Computed values

Task: estimate the r²SCAN+D3(BJ) result for CS₂ in No. 136 (remark: doubtful).
Answer: hole mass (harmonic mean over directions) 0.977 m_e

Q: What does r2SCAN give for SrZrO₃ in No. 63 (sheared by +1.8% between the [100] and [001] axes) (remark: doubtful)?
A: The hole mass (harmonic mean over directions) is 1.827 m_e.

Q: What does MS2 give for Sn₃GeSi₁₀ in No. 160?
A: The hole mass (harmonic mean over directions) is 0.217 m_e.

Q: What does mBEEF give for Na₂InBiI₆ in No. 146 (+1% (0001) biaxial strain, out-of-plane dimension fixed)?
A: The hole mass (harmonic mean over directions) is 0.471 m_e.

Task: estimate the LDA result for ZnSiPAs in No. 9.
Answer: hole mass (harmonic mean over directions) 0.205 m_e

Q: What does r²SCAN+D3(BJ) give for RbF5 in I41/amd (on the lattice of KF5)?
A: The hole mass (harmonic mean over directions) is 0.443 m_e.

Q: What does PBEsol give for Sc₂Se₂Te in No. 71 (+1% (001) biaxial strain, out-of-plane dimension fixed)?
A: The hole mass (harmonic mean over directions) is 0.222 m_e, the energy relative to the unstrained cell is 2.210 meV/atom and the mean in-plane stress, positive in tension is 1.340 GPa.

Q: What does r²SCAN+rVV10 give for SnPSe in Pnna?
A: The hole mass (harmonic mean over directions) is 0.515 m_e.

Q: What does PBEsol+U give for MnZnF₄ in No. 30 (remark: not the ground state; doubtful)?
A: The hole mass (harmonic mean over directions) is 3.033 m_e.

Q: What does MGGAC give for SeS in No. 1 (pressurized to 6 GPa) (remark: doubtful)?
A: The hole mass (harmonic mean over directions) is 0.346 m_e.

Q: What does MGGAC give for Y₂SiCrO₈ in No. 82 (in the Y₂SiMoO₈ lattice) (remark: doubtful)?
A: The hole mass (harmonic mean over directions) is 4.522 m_e.

Task: estimate the TASK result for BaPbTeO6 in P312 (remark: doubtful).
Answer: hole mass (harmonic mean over directions) 6.046 m_e

Q: What does PBEsol give for Ba₂Bi₂O₅ in No. 14 (pressurized to 1.5 GPa)?
A: The hole mass (harmonic mean over directions) is 1.310 m_e.

Task: estimate the SCAN+rVV10 result for CdSnO₂ in No. 25 (pressurized to 4 GPa).
Answer: hole mass (harmonic mean over directions) 0.360 m_e

Q: What does r²SCAN+D3(BJ) give for C₆H₆Te₆ in No. 14 (remark: doubtful)?
A: The hole mass (harmonic mean over directions) is 1.635 m_e.

Task: estimate the r²SCAN+rVV10 result for C₄H₁₂F₄O₂Te₂Pb₂ in No. 2 (pressurized to 4.5 GPa).
Answer: hole mass (harmonic mean over directions) 1.667 m_e

Q: What does rev-vdW-DF2 give for SiI₃ in No. 148?
A: The hole mass (harmonic mean over directions) is 1.256 m_e, the shear modulus (Hill average) is 5.65 GPa, the Young's modulus (Hill average) is 13.88 GPa, the elastic constant C11 is 19.29 GPa and the elastic constant C12 is 4.93 GPa.

Q: What does r²SCAN+D3(BJ) give for C₄O₂Se₄ in No. 14 (biaxial ε_∥ = +1.5%, (010) plane)?
A: The hole mass (harmonic mean over directions) is 3.274 m_e, the energy relative to the unstrained cell is 0.987 meV/atom and the mean in-plane stress, positive in tension is 0.521 GPa.

Q: What does revTPSS give for YLuAl₂O₆ in No. 164 (-1% uniaxial deformation along [11̄00])?
A: The hole mass (harmonic mean over directions) is 1.195 m_e, the energy relative to the unstrained cell is 1.476 meV/atom and the uniaxial stress, positive in tension is -1.833 GPa.

Q: What does PBEsol+U+D4 give for Zn₂SeO in No. 115 (remark: doubtful)?
A: The hole mass (harmonic mean over directions) is 0.613 m_e.

Task: estimate the rMS-RPBEl result for SiSSe in No. 14 (+2% uniaxial deformation along [001]) (remark: doubtful).
Answer: hole mass (harmonic mean over directions) 2.272 m_e

Q: What does r²SCAN+D3(BJ) give for C3BrN in P21/m (at 4 GPa) (remark: doubtful)?
A: The hole mass (harmonic mean over directions) is 1.002 m_e.

Task: estimate the r2SCAN result for Ca₃AsClBr₂ in No. 123.
Answer: hole mass (harmonic mean over directions) 0.426 m_e

Q: What does LDA give for Sb₄S₂Se₃Te in No. 6 (remark: doubtful: the gap is so narrow that the bands may be inverted)?
A: The hole mass (harmonic mean over directions) is 0.521 m_e.